rev-vdW-DF2 gives C2H5* → CH3CH* + H* on the Al-terminated Al3Ti(110) surface (remark: this method missed its lab check) a forward activation barrier from the adsorbed reactant of 1.03 eV.
HSE06 hybrid DFT predicts that As_O in monoclinic Ga2O3 (Wyckoff letter i, multiplicity 4, bonded to 3 Ga, mean bond length 1.87 Å) (remark: an unsure finite-size correction; the host's gap may be too narrow; not checked against measurements) has an ε(5+/+) − Ev of 2.18 eV and an Ec − ε(5+/+) of 2.05 eV.